Computed values

the (11-1) Cs2K4Fe2O5 surface (C2/m, No. 12) (Cs termination above K) was studied in r²SCAN+U, where its surface energy per unit area equals 0.3 J/m².
Li_Cd in zinc-blende cadmium telluride (F-43m, No. 216) (at the allowed chemical potentials that minimize its formation energy) was studied in r²SCAN+rVV10 with HSE06 band edges, where its E_form at the VBM (q = +1) equals 1.30 eV, its E_form at the VBM (q = 0) equals 0.90 eV and its E_form at the VBM (q = -1) equals 0.98 eV.
An Al_Hf-Al_Hf pair in ferroelectric orthorhombic hafnium oxide was studied in DFT-HSE06 (remark: the host may rearrange around Al_Hf–Al_Hf(0)), where its binding energy E_b (isolated defects minus complex) for Al_Hf⁰ + Al_Hf⁰ → (Al_Hf–Al_Hf)⁰ equals 1.43 eV.
Ba diffusing interstitially in BaHfSi3O9 (P-6c2, No. 188) (ion charge: 2, path: the easiest that leads in all three directions) was studied in r²SCAN on a learned potential's paths, where its migration energy for three-dimensional diffusion equals 3.60 eV.